Computed values

r2SCAN predicts that rhombohedral In7Te10 (space group #155) has a density ρ of 5.34 g cm⁻³, an energy relative to competing phases of -4 meV per atom and an E_coh per atom of 2.78 eV per atom.

HSE06 gives Mg2Ge3O8 (space group P63mc) a ΔHf of -2.0 eV per atom.

phonons alone in r2SCAN, at 300 K predicts that LaYPd4 (space group Cmcm) has an electronic mean free path ℓ at room temperature from r²SCAN, with any spin–orbit coupling correction included of 15.8 nm and a phonon-limited electrical resistivity at room temperature (r2SCAN, including any spin-orbit correction) of 20.39 μΩ·cm.

r2SCAN, quasi-harmonic to first order gives triclinic Sr4SnN4 (space group #2) an average linear CTE at room temperature (r2SCAN) of 9.6 ppm/°C, an average linear thermal expansion coefficient from 300 to 1000 K calculated with r2SCAN of 10.6 ppm/°C, a r2SCAN Grüneisen parameter γ at room temperature of 1.12 and a r2SCAN thermal pressure coefficient at room temperature of 2.07 MPa/K.

r2SCAN with the gap of HSE06, with independent particles predicts that monoclinic Li2Er2B2SeO10 (space group #14) has a k (film, λ = 193 nm) of 0.20 and a 193 nm refractive index (RI) of the film of 1.93.

r2SCAN gives ScCu4Sn (space group F-43m) a ΔHf of -0.2 eV per atom.

r2SCAN+U predicts that LaMoO3 (space group Pnma) (temperature: 300) (remark: without scattering by spins) has a maximum directional κL at room temperature from the r2SCAN+U phonon Boltzmann transport equation of 5.39 W/m·K, a κl,avg (300 K, isotopically pure, BTE, r²SCAN+U) of 5.29 W/m·K, a lattice thermal conductivity along the a axis at room temperature from the Boltzmann transport equation with r2SCAN+U of 5.29 W/m·K, a κ_lat,b (300 K, BTE, r²SCAN+U) of 5.02 W/m·K and a c-axis lattice thermal conductivity at room temperature from the Boltzmann transport equation with r2SCAN+U of 5.39 W/m·K.

r2SCAN, on the structure from r2SCAN+rVV10 gives YSb3S6 (space group P21/m) a high-frequency dielectric constant calculated with r2SCAN of 11.41.